Calculated properties

Formula & System & Method & Remark & Result \\
\hline
hydroxylated anatase TiO2(001), with 4.7 terminal OH per nm² & N atom (bonded to 2 C, and to Ti of the surface) of intact adsorbed imidazole, coverage 0.78 per nm² & r2SCAN ΔSCF on r2SCAN+rVV10 geometries & not checked against measurements; the real surface's full reconstruction is left out & core-level N 1s binding-energy shift (relative to N bonded to 2 C in gaseous imidazole) 0.67 eV; initial-state part of the N 1s shift (relative to N bonded to 2 C in gaseous imidazole) 2.32 eV; final-state (screening) part of the N 1s shift (relative to N bonded to 2 C in gaseous imidazole) -1.65 eV \\
Si₃N₄/Al₀.₂₅Ga₀.₇₅N stack with interfaces on the polar Al₀.₂₅Ga₀.₇₅N faces & N atom (bonded to 2 Si at 1.73 to 1.74 Å and 1 Ga at 1.88 Å; 2.9 Å from the defect's centre; 1.1 Å into the amorphous Si3N4 from the interface at the metal face (0001) of Al0.25Ga0.75N) at an N dangling bond (backed by two Si and one Ga) (charge -1; 1.3 Å into the amorphous Si3N4 from the interface at the metal face (0001) of Al0.25Ga0.75N) in a stack & r2SCAN ΔSCF on HSE06 geometries & atoms' shifts narrowly missed their lab check; one small model of the interface; includes this model's interface dipole & N 1s BE shift (reference: mean line position inside defect-free Al₀.₂₅Ga₀.₇₅N) -1.02 eV \\
uncovered (111) face of rhodium & N atom (in CH3N; bonded to C, and to 3 Rh of the surface) of the adsorbed product of the step NMe2* → NMe* + CH3* (earlier: NMe2 is adsorbed alone), surface concentration Γ = 1.01 nm⁻² & RPBE ΔSCF on r2SCAN+rVV10 geometries & not checked against measurements; the product may have lower forms & core-level N 1s binding-energy shift (relative to N bonded to H and 2 C in gaseous HNMe2, after adding the adsorbate-free surface's work function) -1.78 eV \\
SiO₂/Si₃N₄ interface & N atom (bonded to 3 Si at 1.69 to 1.80 Å; 2.8 Å from the defect's centre; 1.5 Å into the amorphous Si3N4 from the interface) at an N dangling bond (backed by two Si) with Se in place of the N (charge 0; 4.2 Å into the amorphous Si3N4 from the interface) in a stack & r2SCAN ΔSCF on HSE06 geometries & atoms' shifts narrowly missed their lab check; one small model of the interface & N 1s BE shift vs. the same atom without the defect -0.27 eV \\